DFT results

single O vacancy near where Al₂O₃ meets the As-terminated (001) face of GaAs, 2.2 Å into the amorphous Al2O3 from interface 1, the upper As-terminated (001) face of GaAs against Al2O3, at a site bonded to 4 Al by HISS (remark: one site in one model; a metastable level in HSE06; includes a wider rearrangement of the stack; not converged with the cell's size; the same calculation in HSE06 missed its lab check) -> thermodynamic charge-state transition energy (+1/0) from the valence band top of GaAs 0.44 eV
V_Ga near the interface of HfO₂ with the (110) face of GaAs, 7.1 Å into the GaAs from interface 2, the lower (110) face of GaAs against HfO2, at a site bonded to 4 As by HSE06 (remark: one site in one model; one charge is only metastable; the defect moves or rebonds away from this site; this method missed its lab check) -> thermodynamic charge-state transition energy (+2/+1) from the valence band top of GaAs -0.26 eV, (+2/+1) charge transition level below the CBM of GaAs 1.50 eV, Fermi level above the amorphous HfO₂ VBM at which charge states +2 and +1 have equal formation energy 2.94 eV, conduction band minimum of amorphous HfO₂ minus the (+2/+1) charge transition level 2.62 eV